First-principles data

r²SCAN gives SrInAsO in No. 186 an optical dielectric constant of 6.94, an ε_ionic of 6.03, an optical refractive index of 2.63, a birefringence of 0.570, a reflectivity below the band gap of 0.202 and an optical polarizability of 14.7 Å³ per formula unit.
r²SCAN gives LaCuO3 in No. 57 an optical dielectric constant of 6.15, an ε_ionic of 7.73, an optical refractive index of 2.48, a birefringence of 0.632, a reflectivity below the band gap of 0.181 and an optical polarizability of 10.5 Å³ per formula unit.
r2SCAN and r2SCAN+rVV10 gives C6H4Cu2N4S2 in No. 14 an optical dielectric constant of 4.11, an ε_ionic of 0.60, an optical refractive index of 2.03, a birefringence of 0.452, a reflectivity below the band gap of 0.115 and an optical polarizability of 27.9 Å³ per formula unit.
HSE predicts that Rb2LiVO4 in Cmc21 has an optical dielectric constant of 2.70, an optical refractive index of 1.64, a birefringence of 0.026, a reflectivity below the band gap of 0.059 and an optical polarizability of 11.7 Å³ per formula unit.
r2SCAN and r2SCAN+rVV10 predicts that Li2Nb4O11 in No. 12 (remark: has imaginary modes) has an optical dielectric constant of 3.92, an optical refractive index of 1.98, a birefringence of 0.199, a reflectivity below the band gap of 0.108, an optical polarizability of 26.2 Å³ per formula unit and an ω_LO,max of 1029 cm⁻¹.
r²SCAN predicts that SbP3O9 in C2221 has an optical dielectric constant of 3.00, an optical refractive index of 1.73, a birefringence of 0.025, a reflectivity below the band gap of 0.072, an optical polarizability of 16.5 Å³ per formula unit and an ω_LO,max of 1362 cm⁻¹.
HSE predicts that SmSI in No. 166 has an optical dielectric constant of 4.73, an optical refractive index of 2.17, a birefringence of 0.144, a reflectivity below the band gap of 0.137 and an optical polarizability of 13.0 Å³ per formula unit.
HSE gives Ca3UO6 in No. 148 an optical dielectric constant of 3.37, an optical refractive index of 1.84, a birefringence of 0.029, a reflectivity below the band gap of 0.087 and an optical polarizability of 16.1 Å³ per formula unit.
r2SCAN and r2SCAN+rVV10 gives ZrSeS in No. 156 an optical dielectric constant of 9.52, an ε_ionic of 23.8, an optical refractive index of 3.08, a birefringence of 1.011, a reflectivity below the band gap of 0.261 and an optical polarizability of 12.8 Å³ per formula unit.
HSE predicts that Bi4SeS5 in No. 12 has an optical dielectric constant of 14.2, an optical refractive index of 3.77, a birefringence of 0.762, a reflectivity below the band gap of 0.337 and an optical polarizability of 54.7 Å³ per formula unit.
HSE predicts that NbP2S6 in P1 has an optical dielectric constant of 6.74, an optical refractive index of 2.60, a birefringence of 0.577, a reflectivity below the band gap of 0.197 and an optical polarizability of 31.4 Å³ per formula unit.
HSE gives CaNi2(AsO4)2 in No. 148 an optical dielectric constant of 3.48, an optical refractive index of 1.87, a birefringence of 0.044, a reflectivity below the band gap of 0.091 and an optical polarizability of 16.2 Å³ per formula unit.
HSE gives Ba2SrV2O8 in No. 160 an optical dielectric constant of 3.53, an optical refractive index of 1.88, a birefringence of 0.009, a reflectivity below the band gap of 0.093 and an optical polarizability of 21.7 Å³ per formula unit.
r²SCAN gives La3NbO7 in Cmcm (remark: has imaginary modes) an optical dielectric constant of 4.68, an optical refractive index of 2.16, a birefringence of 0.025, a reflectivity below the band gap of 0.135, an optical polarizability of 21.7 Å³ per formula unit and an ω_LO,max of 669 cm⁻¹.
r²SCAN predicts that Sr2MgWO6 in Fm-3m (remark: has imaginary modes) has an optical dielectric constant of 4.06, an optical refractive index of 2.01, a birefringence of 0.000, a reflectivity below the band gap of 0.113, an optical polarizability of 14.9 Å³ per formula unit and an ω_LO,max of 785 cm⁻¹.
r2SCAN+U and HSE06 predicts that Y5Mo2O12 in Pmn21 has an optical dielectric constant of 4.45, an ε_ionic of 11.2, an optical refractive index of 2.11, a birefringence of 0.319, a reflectivity below the band gap of 0.127 and an optical polarizability of 32.2 Å³ per formula unit.